compound; case; theory; d(Al–O) at the transition state for the bond being cleaved [Å]; TS imaginary mode frequency with a frozen slab (absolute value) [cm⁻¹]; net Bader charge on the adsorbate in the activated complex [e]; ZPVE correction to the forward barrier height [eV]
the reaction Al(acac)I* → AlI* + acac* on Al/Cu-terminated θ-CuAl2(101); acac: acetylacetonate; rev-vdW-DF2; 2.61; 103; -0.75; -0.04